Calculations on W_Sb (site 2 of 2) in In4Sb3Se in I-42m (site fraction 1/12) with r²SCAN+rVV10+SOC (remark: doubtful: it includes the strain energy of another functional's geometry) yield an energy of substitution of 4.9 eV. Calculations on PtV2Te6 in C2/m with PET-OMat-S (machine-learned potential) (remark: doubtful: it includes the strain energy of another functional's geometry) yield an E_form of -0.3 eV/atom.